{"formula": "Ag(BF4)3", "sg": "R3c, No. 161", "xc": "r2SCAN", "me* in the ab plane [mₑ]": 9.7, "conduction-band effective mass along c [mₑ]": 7.0}
{"formula": "Ni5ZnB2", "sg": "Immm, No. 71", "xc": "r2SCAN", "DOS at the Fermi level [per eV per atom]": 0.35}
{"formula": "Sr3CoRuO6", "sg": "C2/c, No. 15", "xc": "r2SCAN+U", "elastic stiffness constant C11 [GPa]": 200, "elastic stiffness constant C12 [GPa]": 81.3, "elastic stiffness constant C13 [GPa]": 75.0, "elastic stiffness constant C22 [GPa]": 201, "elastic stiffness constant C23 [GPa]": 76.5, "elastic stiffness constant C33 [GPa]": 161}
{"formula": "NiIr3", "sg": "R-3m, No. 166", "xc": "r2SCAN", "Ni 3d PDOS per atom integrated over occupied states": 8.7, "nickel 3d band centre (filled states only, Fermi level at zero) [eV]": -2.08, "Ir 5d PDOS per atom integrated over occupied states": 7.9, "iridium 5d band centre (filled states only, Fermi level at zero) [eV]": -3.91}
{"formula": "Ti4CrPd3", "sg": "P4/mmm", "xc": "r2SCAN", "principal component of the electric field gradient at the chromium site [×10²¹ V/m²]": 4.87, "electric field gradient asymmetry η at the chromium nucleus": 0.00, "abs(CQ) for Cr [MHz]": 17.7, "highest zero-field quadrupole resonance frequency of the Cr nuclei [MHz]": 8.83}
{"formula": "SrLaCu2AmO6", "sg": "I4mm, No. 107", "xc": "r2SCAN", "Cu–O nearest-neighbor distance [Å]": 1.92, "La–O nearest-neighbor distance [Å]": 2.22, "Am–O nearest-neighbor distance [Å]": 2.42, "Sr–O nearest-neighbor distance [Å]": 2.44}
{"formula": "Y2MnNi4Ge3", "sg": "P-4m2, No. 115", "xc": "r2SCAN", "Ge 4s PDOS per atom integrated over occupied states": 1.4, "germanium 4s band centre (filled states only, Fermi level at zero) [eV]": -9.29, "Ge 4p PDOS per atom integrated over occupied states": 3.3, "germanium 4p band centre (filled states only, Fermi level at zero) [eV]": -3.44}
{"formula": "HgAl2Te3S", "sg": "P1", "xc": "r2SCAN+rVV10", "energy spacing of the two uppermost valence bands [eV]": 0.03}
{"formula": "Cs2HgZn2Br6", "sg": "P-1, No. 2", "xc": "r2SCAN+rVV10", "E_f [eV per atom]": -1.29}
{"formula": "Mg3TiIr4", "sg": "P4/mmm, No. 123", "xc": "r2SCAN", "remark": "metallic, and in good metals electrons carry most of the heat", "electronic thermal conductivity κe at 300 K estimated using the Wiedemann-Franz law [W/m-K]": 150, "bulk-to-shear modulus ratio": 1.92, "longitudinal speed of sound [km s⁻¹]": 4.94, "transverse sound velocity [km s⁻¹]": 2.74, "mean sound velocity vm [km s⁻¹]": 3.05, "θ_Debye [K]": 371, "glass limit of κ_lat [W/m-K]": 0.97}
{"formula": "Pd3AgZn", "sg": "C2/m", "xc": "r2SCAN", "elastic stiffness constant C44 [GPa]": 76.5, "elastic stiffness constant C55 [GPa]": 60.6, "elastic stiffness constant C66 [GPa]": 44.7, "elastic stiffness constant C15 [GPa]": -16.0, "elastic stiffness constant C25 [GPa]": -7.9, "elastic stiffness constant C35 [GPa]": 26.6}
{"formula": "LaNiSb", "sg": "P63mc", "xc": "r2SCAN", "L*": 71, "a* value": 2, "CIE 1976 b* coordinate": 9, "colour coordinate C* (CIELAB)": 9}
{"formula": "K5OsO6", "sg": "C2/m", "xc": "r2SCAN", "cohesive energy with SOC [eV per atom]": 3.97}
{"formula": "Na2CrSiO4(CO3)", "sg": "P21/m, No. 11", "xc": "r2SCAN+U", "E_f [eV per atom]": -2.21}
{"formula": "KCoIO6", "sg": "P312", "xc": "r2SCAN shifted to the HSE06 gap", "direct absorption onset at α = 1 μm⁻¹ [eV]": 3.12, "calculated excess of the optical onset over the energy gap [eV]": 0.01, "direct absorption onset at α = 10 μm⁻¹ [eV]": 3.47, "α at 589 nm (direct transitions only) [per μm]": 0.00, "theoretical maximum power conversion efficiency of a 0.5 μm thick solar cell from direct absorption [%]": 3.1}
{"formula": "plutonium diselenide", "sg": "P4/nmm, No. 129", "xc": "r2SCAN", "ρλ along the worst axis [×10⁻¹⁶ Ω m²]": 530, "spin polarisation of the current [%]": -45}
{"formula": "LaNbN2", "sg": "Pnma", "xc": "r2SCAN", "elastic stiffness constant C44 [GPa]": 109, "elastic stiffness constant C55 [GPa]": 109, "elastic stiffness constant C66 [GPa]": 113}
{"formula": "La5Y3S8", "sg": "R-3m", "xc": "r2SCAN", "E_f [eV per atom]": -2.37}
{"formula": "Ti2SbN", "sg": "P63/mmc", "xc": "r2SCAN", "interband contribution to ε2 at 0.5 eV": 26, "interband contribution to ε2 at 0.75 eV": 39, "interband contribution to ε2 at 1 eV": 52, "interband contribution to ε2 at 1.25 eV": 35, "interband contribution to ε2 at 1.5 eV": 26, "interband contribution to ε2 at 2 eV": 18}
{"formula": "AgMgCl4", "sg": "P21/c", "xc": "r2SCAN+rVV10", "hole density-of-states effective mass [mₑ]": 5.4, "NV (300 K) [cm⁻³]": 3.2e+20, "energy offset ΔE to the next same-spin valence band [eV]": 0.00}
{"formula": "K4CuV5O15Cl", "sg": "P4", "xc": "r2SCAN", "elastic stiffness constant C11 [GPa]": 123, "elastic stiffness constant C12 [GPa]": 58.7, "elastic stiffness constant C13 [GPa]": 20.1, "elastic stiffness constant C33 [GPa]": 33.7, "elastic stiffness constant C44 [GPa]": 13.9, "elastic stiffness constant C66 [GPa]": 37.1}
{"formula": "YScMg2", "sg": "P4/mmm", "xc": "r2SCAN", "Bader volume averaged over Y sites [Å³]": 23.4, "Bader volume averaged over Sc sites [Å³]": 19.1, "Bader volume averaged over Mg sites [Å³]": 29.8}
{"formula": "HfTiC", "sg": "Pmmn", "xc": "r2SCAN", "abs(CQ) for Ti [MHz]": 30.8, "highest zero-field quadrupole resonance frequency of the Ti nuclei [MHz]": 6.58, "principal component of the electric field gradient at the carbon site [×10²¹ V/m²]": -0.44, "electric field gradient asymmetry η at the carbon nucleus": 0.27}
{"formula": "MoNiRh2", "sg": "Pmmn, No. 59", "xc": "r2SCAN", "plasma frequency ωp [eV]": 3.59, "Fermi velocity vF (rms) [×10⁵ m/s]": 3.06, "ρ0λ product [×10⁻¹⁶ Ω m²]": 13.2, "lowest Drude plasma frequency [eV]": 2.79, "highest plasma frequency ωp in any direction [eV]": 4.30, "ρλ product along the best axis [×10⁻¹⁶ Ω m²]": 9.68}
{"formula": "CuIn4", "sg": "P4/mmm, No. 123", "xc": "r2SCAN", "L*": 93, "a* value": 0.00, "CIE 1976 b* coordinate": -1, "colour coordinate C* (CIELAB)": 1}
{"formula": "vanadium(IV) carbonate", "sg": "I-42d, No. 122", "xc": "r2SCAN+U", "distance to the convex hull [meV atom⁻¹]": 73, "calculated density [g/cm^3]": 2.65}
{"formula": "C18H21O6P", "sg": "P1, No. 1", "xc": "HSE06", "calculated minimum vertical gap between the valence and conduction bands [eV]": 5.01, "calculated fundamental gap including spin–orbit effects [eV]": 4.99}
{"formula": "Rb3Ho2ErTe6", "sg": "C2/m", "xc": "r2SCAN+rVV10 shifted to the HSE06 gap", "remark": "4f levels left out", "calculated excess of the optical onset over the energy gap [eV]": 1.00, "direct absorption onset at α = 10 μm⁻¹ [eV]": 3.02, "α at 589 nm (direct transitions only) [per μm]": 0.00, "theoretical maximum power conversion efficiency of a 0.5 μm thick solar cell from direct absorption [%]": 3.1}
{"formula": "HfNi2Al5", "sg": "I4/mmm, No. 139", "xc": "r2SCAN", "E_f [eV per atom]": -0.58}
{"formula": "AgFeV2O7", "sg": "P-1, No. 2", "xc": "r2SCAN+U shifted to the HSE06 gap", "calculated excess of the optical onset over the energy gap [eV]": 0.09, "direct absorption onset at α = 10 μm⁻¹ [eV]": 3.66, "α at 589 nm (direct transitions only) [per μm]": 0.00, "theoretical maximum power conversion efficiency of a 0.5 μm thick solar cell from direct absorption [%]": 7.4}
{"formula": "Sc6Co2Au", "sg": "Immm, No. 71", "xc": "r2SCAN", "largest on-site spin moment (sphere-integrated) [μB]": 0.71}
{"formula": "FePd2Te6", "sg": "C2/m, No. 12", "xc": "r2SCAN+rVV10", "N(EF) with SOC [per eV per atom]": 0.51}